Computed values

When the product complex of the gas-phase ligand exchange WCl6 + Al(C2H5)3 → W(C2H5)Cl5 + Al(C2H5)2Cl (singlet) is calculated with ωB97X-D3(BJ), the separation of the aluminum and chlorine atoms between which the reaction forms a bond is 2.16 Å and the Mayer bond order of the Al–Cl bond formed in the reaction is 0.99.

When gaseous AlCl2(OMe)⁻ (doublet, anion of: dichloro(methoxo)aluminium) is calculated with ωB97X-D3(BJ), the Al(center)–Cl(ligand) distance is 2.214 Å, the Al-O internuclear distance is 1.746 Å, the Cl-Al-Cl bond angle is 106 degrees and the angle Cl-Al-O is 108 degrees.